DFT results

With PBEsol with a finer k-mesh on r²SCAN+rVV10 geometries, we obtain for the W/o-ZrO<sub>2</sub>/W stack in short circuit ((001)-oriented Pca2_1 film, (110)-oriented metal) (8 cation planes thick, bcc W strained to fit the film, abrupt single-domain model, polarization counted from cubic fluorite, with 1/2 O removed for each outermost cation at its top interface, polarized away from the top interface) (remark: not checked against measurements; includes any change in the interface's reconstruction) a ΔE vs. stoichiometric interface (ref. O<sub>2</sub>, 0 K, no correction) of 4.15 eV per O removed.

Calculations on a shorted MFM stack of RuAl(110)/o-Hf<sub>0.5</sub>Zr<sub>0.5</sub>O<sub>2</sub>(001) (Pca21)/RuAl(110) (8 cation planes thick, ordered alloy, CsCl-type RuAl strained to fit the film, abrupt single-domain model, polarization counted from cubic fluorite, with 1/2 O removed for each outermost cation at its top interface, polarized toward the top interface) with PBEsol with a finer k-mesh on r²SCAN+rVV10 geometries (remark: not checked against measurements; includes any change in the interface's reconstruction) yield a ΔE vs. stoichiometric interface (ref. O<sub>2</sub>, 0 K, no correction) of 3.79 eV per O removed.

Calculations on a ferroelectric Pca2_1 Hf<sub>0.5</sub>Zr<sub>0.5</sub>O<sub>2</sub>(001) film sandwiched between O-terminated IrO<sub>2</sub>(100) electrodes under short-circuit conditions (8 cation planes thick, ordered alloy, rutile IrO2 strained to fit the film, abrupt single-domain model, polarization counted from cubic fluorite, with 1 O removed for each outermost cation at its top interface, polarized away from the top interface) with RPBE on r²SCAN+rVV10 geometries (remark: not checked against measurements; an electrode reconstructed; the reference film became distorted at an interface; includes any change in the interface's reconstruction) yield a ΔE vs. stoichiometric interface (ref. O<sub>2</sub>, 0 K, no correction) of 2.42 eV per O removed.